When C3H9ISn [P2_1/m, monoclinic] (at 3 gigapascals) is calculated with PET-OMAD-S+D3(BJ) (machine-learned potential), the softest optical mode frequency at q = 0 (negative if unstable) is -156.9 cm⁻¹.
When CoFePd6 [P4/mmm, tetragonal] is calculated with PBEsol, the softest optical mode frequency at q = 0 (negative if unstable) is 103.8 cm⁻¹.